First-principles data

[harmonic transition-state theory on optB88-vdW//rev-vdW-DF2] CH2CCCCH* → CH2CCC* + CH* on Co/Si-terminated CoSi2(110) (remark: the same calculation in rev-vdW-DF2 missed its lab check on barriers; the surface itself rearranges): log10(k1/s⁻¹), forward step, T = 200 °C = 1.7, log10(k1/s⁻¹), forward step, T = 300 °C = 3.8, log10(k1/s⁻¹), forward step, T = 400 °C = 5.3, common logarithm of the rate constant of the back reaction in s⁻¹ per site, at 300 °C and unit coverages = 4.7
[harmonic transition-state theory on r2SCAN+rVV10//rev-vdW-DF2] dissociation step Mo(CO)5(ad) → Mo(CO)4(ad) + CO(ad) on β-Mo2N(001) with mixed Mo/N termination (remark: the same calculation in rev-vdW-DF2 missed its lab check on barriers; only an estimate, as no saddle converged): log10(k1/s⁻¹), forward step, T = 200 °C = 12.1, log10(k1/s⁻¹), forward step, T = 300 °C = 12.1, log10(k1/s⁻¹), forward step, T = 400 °C = 12.1
[harmonic transition-state theory on rev-vdW-DF2] TaN(10-11) surface reaction Ta(NH2)I5* → Ta(NH)I5* + H* (ε phase, N-terminated slab) (remark: this method missed its lab check on barriers; only an estimate, as no saddle converged): log10(k1/s⁻¹), forward step, T = 200 °C = 10.6, log10(k1/s⁻¹), forward step, T = 300 °C = 10.9, log10(k1/s⁻¹), forward step, T = 400 °C = 11.1
[harmonic transition-state theory on optB88-vdW//rev-vdW-DF2] reaction MoOBr* → MoBr* + O* on Si-terminated Mo3Si(110) precovered with 8.9 O per nm², slab cell with a surface area of 1.35 nm² (remark: the same calculation in rev-vdW-DF2 missed its lab check on clean surfaces' barriers; the surface itself rearranges; the layer has a lower arrangement that the search missed; the layer rearranges into a higher form than its reference, and a lower one may exist): log10(k1/s⁻¹), forward step, T = 200 °C = 4.7, log10(k1/s⁻¹), forward step, T = 300 °C = 6.2, log10(k1/s⁻¹), forward step, T = 400 °C = 7.2
[harmonic transition-state theory on RPBE//rev-vdW-DF2] reaction HCOOH* → HCO* + OH* on Rh(111) precovered with 1.3 hfac per nm², 1.57 nm² cell, hfac: hexafluoroacetylacetonate (remark: the barrier may be too high, as the path starts above the reactants' lowest state): log10(k1/s⁻¹), forward step, T = 200 °C = 4.1, log10(k1/s⁻¹), forward step, T = 300 °C = 5.6, log10(k1/s⁻¹), forward step, T = 400 °C = 6.6, common logarithm of the rate constant of the back reaction in s⁻¹ per site, at 300 °C and unit coverages = 7.9
[harmonic transition-state theory on optB88-vdW//rev-vdW-DF2] the reaction Ni(iPr-amd)2* → Ni(CH3CH(CH3)NC(CH2)NCH(CH3)CH3)(iPr-amd)* + H* on Ni/Si-terminated NiSi(111) precovered with 3.9 I per nm², 1.54 nm² cell, iPr-amd: N,N'-diisopropylacetamidinate (remark: the same calculation in rev-vdW-DF2 missed its lab check on clean surfaces' barriers; the barrier may be too high, as the path starts above the reactants' lowest state; may be too fast, as any rise to the separated fragments isn't counted): log10(k1/s⁻¹), forward step, T = 200 °C = -4.8, log10(k1/s⁻¹), forward step, T = 300 °C = -1.8, log10(k1/s⁻¹), forward step, T = 400 °C = 0.3, log10 of the reactive sticking coefficient at 300 °C, neglecting site blocking by the layer = -5.9
[harmonic transition-state theory on optB88-vdW//rev-vdW-DF2] the reaction HCOOH* + F* → HCOO* + HF* on Ir(211) precovered with 12.8 F per nm², 1.09 nm² cell (remark: the same calculation in rev-vdW-DF2 missed its lab check on clean surfaces' barriers; the layer rearranges into a higher form than its reference, and a lower one may exist): log10 of the forward rate constant in s⁻¹ at 200 °C, per site at unit coverages = 2.5, log10 of the forward rate constant in s⁻¹ at 300 °C, per site at unit coverages = 4.4, log10 of the forward rate constant in s⁻¹ at 400 °C, per site at unit coverages = 5.7
[harmonic transition-state theory on r2SCAN+rVV10//rev-vdW-DF2] RuH(PF3)3* → RuH(PF3)2* + PF3* on Al/Ru-terminated RuAl(110) (remark: the same calculation in rev-vdW-DF2 missed its lab check on barriers; an earlier saddle may be higher; the slab's lower magnetic state isn't used): log10(k1/s⁻¹), forward step, T = 200 °C = 9.2, log10(k1/s⁻¹), forward step, T = 300 °C = 9.7, log10(k1/s⁻¹), forward step, T = 400 °C = 10.1, common logarithm of the rate constant of the back reaction in s⁻¹ per site, at 300 °C and unit coverages = 4.1
[harmonic transition-state theory on optB88-vdW//rev-vdW-DF2] reaction OC(O)CHC(O)O* + O* → OC(O)CC(O)O* + OH* on the Pt(111) surface (remark: the same calculation in rev-vdW-DF2 missed its lab check on barriers): log10 of the forward rate constant in s⁻¹ at 200 °C, per site at unit coverages = -2.0, log10 of the forward rate constant in s⁻¹ at 300 °C, per site at unit coverages = 0.7, log10 of the forward rate constant in s⁻¹ at 400 °C, per site at unit coverages = 2.6, common logarithm of the rate constant of the back reaction in s⁻¹ per site, at 300 °C and unit coverages = 1.1
[harmonic transition-state theory on optB88-vdW//rev-vdW-DF2] the reaction Ru(C6H6)(chd)* → Ru(cyclo[CCHCHCHCHCH])(chd)* + H* on Ru(10-15) precovered with 11.8 H per nm², 1.69 nm² cell, chd: 1,3-cyclohexadiene (remark: the same calculation in rev-vdW-DF2 missed its lab check on clean surfaces' barriers; an adsorbate's ring lies on the surface, and has nearly left its metal; may be too fast, as any rise to the separated fragments isn't counted): log10(k1/s⁻¹), forward step, T = 200 °C = 5.4, log10(k1/s⁻¹), forward step, T = 300 °C = 6.8, log10(k1/s⁻¹), forward step, T = 400 °C = 7.8
[harmonic transition-state theory on RPBE//rev-vdW-DF2] surface reaction Al(C2H5)2Cl* → Al(C2H5)Cl* + C2H5* on η2 CuAl(001) (Al/Cu termination, b < c < a setting) (remark: no saddle was found on the path): log10(k1/s⁻¹), forward step, T = 200 °C = 12.7, log10(k1/s⁻¹), forward step, T = 300 °C = 13.0, log10(k1/s⁻¹), forward step, T = 400 °C = 13.1, common logarithm of the rate constant of the back reaction in s⁻¹ per site, at 300 °C and unit coverages = 10.0, log₁₀ of the surface reaction probability per collision from the gas phase at 300 °C = -0.1
[harmonic transition-state theory on rev-vdW-DF2] H2(ads) + Cl(ads) → HCl(ads) + H(ads) on Hf/N-terminated HfN(100) (remark: this method missed its lab check on barriers; freeing the products takes more than this barrier; the path's real top is probably higher; probably too high; only an estimate, as no saddle converged; a reactant or product has no intact minimum): log10 of the forward rate constant in s⁻¹ at 200 °C, per site at unit coverages = -6.8, log10 of the forward rate constant in s⁻¹ at 300 °C, per site at unit coverages = -3.4, log10 of the forward rate constant in s⁻¹ at 400 °C, per site at unit coverages = -1.0